In$_3$P$_2$As (space group Cm); GFN1-xTB (tight binding); isotropic shear modulus μ (Hill approximation) 21.70 GPa; VRH Young's modulus 58.36 GPa; isotropic Poisson ratio (VRH) 0.344; empirically predicted hardness H$_V$ 3.277 GPa
Ta2TiC3 (space group Immm), (001) surface, 4.7 Å film; PBE; mean density of states in a window of roughly ±0.2 eV centred on E$_F$ 0.718 states/eV per atom
ordered MoS$_{0.5}$Se$_{1.5}$ (space group P2$_1$/m), 2D sheet, 1-layer-thick film; PBE+D3(BJ); mean NN distance 2.465 Å; separation of the outermost nuclei along the surface normal 3.402 Å; cell parameter a 3.247 Å; length of lattice vector b 5.620 Å
NiSe (space group P4/nmm), 2D sheet, 1-layer-thick film; PBE+D3(BJ) (remark: doubtful); mean NN distance 2.355 Å; separation of the outermost nuclei along the surface normal 3.014 Å; cell parameter a 3.619 Å
Cu, (001)-oriented film, ~7 Å thick, outermost Cu replaced by Ru; PBE; mean density of states in a window of roughly ±0.2 eV centred on E$_F$ 1.118 states/eV per atom
RuCoNi (space group P3m1), (11-20) surface, 3.8 Å film; r²SCAN (remark: doubtful: it includes the strain energy of another functional's geometry); surface formation energy 2.49 J/m²
ordered Mg$_{0.5}$Cd$_{0.5}$F$_2$ (100) (space group Cmmm), 13.9 Å thick film; HSE06@PBE; E$_{vac}$ − E$_{VBM}$ 9.89 eV
ordered CdTe$_{0.75}$Se$_{0.25}$ (space group P$\bar{4}$3m); SevenNet-l3i5 (machine-learned potential); isotropic shear modulus μ (Hill approximation) 12.34 GPa; VRH Young's modulus 33.24 GPa; excess enthalpy over a mechanical mixture of F$\bar{4}$3m CdTe and F$\bar{4}$3m CdSe 10.69 meV/atom; isotropic Poisson ratio (VRH) 0.346; polycrystalline longitudinal sound velocity 3.107 km/s; isotropic aggregate V$_S$ 1.507 km/s